HfZr2Ag (P4/mmm), +2% biaxial strain in the (110) plane by hybrid DFT (HSE06) => density of states within about 0.2 eV of the Fermi energy 0.578 states/eV per atom, average v$_{F}$ 3.211 10⁵ m/s
Ru$_{3}$RhAl$_{4}$ (Cmmm, No. 65) by DFT (PBEsol) => density of states within about 0.2 eV of the Fermi energy 0.624 states/eV per atom
tetragonal tungstic oxide (P4/ncc, No. 130), +3.6% uniaxial strain along [100] by B3LYP => calculated min. direct gap 1.982 eV; vs lab value: unstrained WO3 (P21/c): smallest direct gap = 3.5 eV (direct optical gap, photoelectrochemical)
Ca$_{2}$ZnSb$_{2}$ (C2/m, No. 12) by hybrid DFT (HSE06) => calculated min. direct gap 0.293 eV